At the ωB97M-V/SMD//B3LYP-D4 level, aqueous-phase scission of the indium–arsenic bond in In(OH)2(H2O)-AsH2 (a molecular model for InAs) by the OH⁻ ion (4 extra explicit H2O, [etchant] = 1 M, hydrolysis pathway) (remark: this method missed its lab check; includes the metal's uptake of water; the metal may hold too few waters) shows a Gibbs energy of the reactant complex relative to the separated reactants (25 °C) of -41.0 kJ/mol, a Gibbs energy of the first transition state relative to the separated reactants (In-As breaks, 25 °C) of 62.1 kJ/mol, a Gibbs energy of the intermediate relative to the separated reactants (with the bond broken and no new group other than water on the metal, 25 °C) of 50.1 kJ/mol, a Gibbs energy of the second transition state relative to the separated reactants (H transfer, 25 °C) of 68.1 kJ/mol and a Gibbs energy of the product complex relative to the separated reactants (25 °C) of 3.1 kJ/mol.
At the ωB97M-V/C-PCM//B3LYP-D4 level, aqueous-phase scission of the silicon–oxygen bond in Si(OH)2F-OSi(OH)3 (a molecular model for SiO2) by the HF2⁻ ion (with 6 extra explicit water molecules and 1 M etchant, via an associative route) (remark: this method missed its lab check) shows a Gibbs energy of the reactant complex relative to the separated reactants (25 °C) of -1.0 kJ/mol, a Gibbs energy of the first transition state relative to the separated reactants (Si-F forms and H transfer, 25 °C) of 34.8 kJ/mol, a Gibbs energy of the intermediate relative to the separated reactants (adduct, 25 °C) of -2.7 kJ/mol, a Gibbs energy of the second transition state relative to the separated reactants (Si-O breaks and H transfer, 25 °C) of 30.3 kJ/mol and a Gibbs energy of the product complex relative to the separated reactants (25 °C) of -14.1 kJ/mol.
According to ωB97M-V/SMD//B3LYP-D4, the aqueous oxidation of the Si-Sb bond of SiH2(OH)-SbH2 (a cluster model of antimony-doped silicon) by H2O2 with HCl (nonconcerted oxidation, 3 additional explicit H₂O, 1 M preformed etchant complex) (remark: this method missed its lab check) has a Gibbs energy of the reactant complex relative to the separated reactants (25 °C) of 20.1 kJ/mol, a Gibbs energy of the first transition state relative to the separated reactants (Si-O forms and H transfer, 25 °C) of 67.9 kJ/mol, a Gibbs energy of the intermediate relative to the separated reactants (adduct, 25 °C) of 46.1 kJ/mol and a Gibbs energy of the product complex relative to the separated reactants (25 °C) of -450.0 kJ/mol.
At the PBE0-D3(BJ)/SMD//B3LYP-D4 level, H3PO4-promoted Si–N hydrolysis of the silicon nitride model cluster SiF3-NHSiF3 in water (with 3 extra explicit water molecules and 1 M etchant, via an associative route) (remark: this method missed its lab check) shows a Gibbs energy of the reactant complex relative to the separated reactants (25 °C) of 14.4 kJ/mol, a Gibbs energy of the first intermediate relative to the separated reactants (adduct, 25 °C) of -3.0 kJ/mol, a Gibbs energy of the second transition state relative to the separated reactants (Si-O forms and H transfer, 25 °C) of 36.7 kJ/mol, a Gibbs energy of the second intermediate relative to the separated reactants (adduct, 25 °C) of 12.5 kJ/mol, a Gibbs energy of the third transition state relative to the separated reactants (2 H transfers, 25 °C) of 32.1 kJ/mol and a Gibbs energy of the third intermediate relative to the separated reactants (adduct, 25 °C) of -9.6 kJ/mol.
At the r2SCAN-D4/SMD//B3LYP-D4 level, Si-O bond hydrolysis in Si(OH)3-OPO(OH)2 (cluster model of phosphosilicate glass) in water with NH3 assistance (with 3 extra explicit water molecules and 1 M etchant, via an associative route) (remark: this method missed its lab check) shows a Gibbs energy of the reactant complex relative to the separated reactants (25 °C) of -73.3 kJ/mol, a Gibbs energy of the first transition state relative to the separated reactants (Si-O forms and H transfer, 25 °C) of -25.5 kJ/mol, a Gibbs energy of the intermediate relative to the separated reactants (adduct, 25 °C) of -25.6 kJ/mol and a Gibbs energy of the product complex relative to the separated reactants (25 °C) of -69.8 kJ/mol.
At the LC-ωPBE-D3(BJ)/SMD//B3LYP-D4 level, oxidation of the Ge-Ge bond of cluster-model germanium, GeH(OH)2-GeH3, by H2O2 with added HCl in water (nonconcerted oxidation, 3 additional explicit H₂O, 1 M preformed etchant complex) (remark: this method missed its lab check) shows a Gibbs energy of the reactant complex relative to the separated reactants (25 °C) of 8.4 kJ/mol, a Gibbs energy of the first transition state relative to the separated reactants (Ge-O forms and 2 H transfers, 25 °C) of 65.8 kJ/mol, a Gibbs energy of the intermediate relative to the separated reactants (adduct, 25 °C) of 37.1 kJ/mol, a Gibbs energy of the second transition state relative to the separated reactants (Ge-O forms, Ge-Ge breaks, O-O breaks and H transfer, 25 °C) of 168.1 kJ/mol and a Gibbs energy of the product complex relative to the separated reactants (25 °C) of -373.4 kJ/mol.
At the LC-ωPBE-D3(BJ)/SMD//B3LYP-D4 level, HF attack, with H3O⁺, on the Si-Si bond of SiF2-Si in water, at an edge site of a ten-atom Si cluster capped with H that models a Si(100) surface (associative reaction path, 1 M etchant as a preformed complex, 3 added explicit waters) (remark: this method missed its lab check) shows a Gibbs energy of the reactant complex relative to the separated reactants (25 °C) of 35.8 kJ/mol, a Gibbs energy of the first transition state relative to the separated reactants (Si-F forms and H transfer, 25 °C) of 53.1 kJ/mol, a Gibbs energy of the first intermediate relative to the separated reactants (adduct, 25 °C) of 50.5 kJ/mol, a Gibbs energy of the second intermediate relative to the separated reactants (with the bond broken and a new group on the center, 25 °C) of 113.2 kJ/mol, a Gibbs energy of the third transition state relative to the separated reactants (2 H transfers, 25 °C) of 120.6 kJ/mol and a Gibbs energy of the product complex relative to the separated reactants (25 °C) of -64.7 kJ/mol.
According to r2SCAN-D4/SMD//B3LYP-D4, Si nitride Si-N bond cleavage by HF2⁻ (SiF3-NHSi(NH2)3 cluster, aqueous phase) (with 3 extra explicit water molecules and 1 M etchant, via an associative route) (remark: this method missed its lab check) has a Gibbs energy of the reactant complex relative to the separated reactants (25 °C) of 13.1 kJ/mol, a Gibbs energy of the first transition state relative to the separated reactants (Si-F forms, 25 °C) of 25.2 kJ/mol, a Gibbs energy of the first intermediate relative to the separated reactants (adduct, 25 °C) of -50.4 kJ/mol, a Gibbs energy of the second transition state relative to the separated reactants (Si-F forms, 25 °C) of -17.2 kJ/mol, a Gibbs energy of the second intermediate relative to the separated reactants (adduct, 25 °C) of -51.6 kJ/mol and a Gibbs energy of the third transition state relative to the separated reactants (H transfer, 25 °C) of -38.5 kJ/mol.
According to LC-ωPBE-D3(BJ)/SMD//B3LYP-D4, HF2⁻ attack on cluster-modeled low-k organosilicate (Si(CH3)(OH)2-OSiH3) in water with Si-O bond rupture (1 M etchant, no further explicit water, associative path) (remark: this method missed its lab check; with so few waters the separated reactants lie too high, so the etchant seems too reactive) has a Gibbs energy of the reactant complex relative to the separated reactants (25 °C) of -0.3 kJ/mol, a Gibbs energy of the first transition state relative to the separated reactants (Si-F forms, 25 °C) of 48.3 kJ/mol, a Gibbs energy of the intermediate relative to the separated reactants (adduct, 25 °C) of 36.8 kJ/mol, a Gibbs energy of the second transition state relative to the separated reactants (Si-O breaks, 25 °C) of 47.7 kJ/mol and a Gibbs energy of the product complex relative to the separated reactants (25 °C) of 7.9 kJ/mol.
At the LC-ωPBE-D3(BJ)/SMD//B3LYP-D4 level, the Ge–O bond-breaking reaction in aqueous HF2⁻ etching of SiGe oxide, modeled by the Ge(OH)3-OSiH3 cluster (1 M etchant, no further explicit water, associative path) (remark: this method missed its lab check; with so few waters the separated reactants lie too high, so the etchant seems too reactive) shows a Gibbs energy of the reactant complex relative to the separated reactants (25 °C) of 1.9 kJ/mol, a Gibbs energy of the first transition state relative to the separated reactants (Ge-F forms, 25 °C) of 12.6 kJ/mol, a Gibbs energy of the intermediate relative to the separated reactants (adduct, 25 °C) of 2.9 kJ/mol, a Gibbs energy of the second transition state relative to the separated reactants (Ge-O breaks and H transfer, 25 °C) of 31.7 kJ/mol and a Gibbs energy of the product complex relative to the separated reactants (25 °C) of -15.6 kJ/mol.
At the LC-ωPBE-D3(BJ)/SMD//B3LYP-D4 level, the aqueous cleavage of the Ga-O bond of Ga(OH)2(H2O)-OGa(OH)2(H2O) (a cluster model of Ga2O3) by oxalic acid (3 further explicit waters, etchant at 1 mol/L, a path on which the metal first binds the new group) (remark: this method missed its lab check; includes the metal's uptake of water; the metal may hold too few waters; forms with a further bridge, which can be much lower, were left out) shows a Gibbs energy of the reactant complex relative to the separated reactants (25 °C) of -13.1 kJ/mol, a Gibbs energy of the first transition state relative to the separated reactants (Ga-O forms, 25 °C) of -4.6 kJ/mol, a Gibbs energy of the first intermediate relative to the separated reactants (with the bond whole and a new group other than water on the metal, 25 °C) of -34.8 kJ/mol and a Gibbs energy of the product complex relative to the separated reactants (25 °C) of -63.5 kJ/mol.
According to r2SCAN-D4/SMD//B3LYP-D4, aqueous-phase scission of the zirconium–oxygen bond in Zr(OH)3-OZr(OH)3 (a molecular model for ZrO2) by the HF2⁻ ion (1 explicit waters added, 1 mol/L etchant, incoming group attaches to the metal first) (remark: this method missed its lab check; includes the metal's uptake of water; the metal may hold too few waters; with so few waters the separated reactants lie too high, so the etchant seems too reactive; forms with a further bridge, which can be much lower, were left out) has a Gibbs energy of the reactant complex relative to the separated reactants (25 °C) of -13.9 kJ/mol, a Gibbs energy of the first transition state relative to the separated reactants (Zr-F forms, 25 °C) of 0.2 kJ/mol, a Gibbs energy of the first intermediate relative to the separated reactants (with the bond whole and a new group other than water on the metal, 25 °C) of -69.9 kJ/mol, a Gibbs energy of the second transition state relative to the separated reactants (Zr-F forms, 25 °C) of -46.1 kJ/mol, a Gibbs energy of the second intermediate relative to the separated reactants (with the bond whole and a new group other than water on the metal, 25 °C) of -120.5 kJ/mol and a Gibbs energy of the third transition state relative to the separated reactants (H transfer, 25 °C) of -68.6 kJ/mol.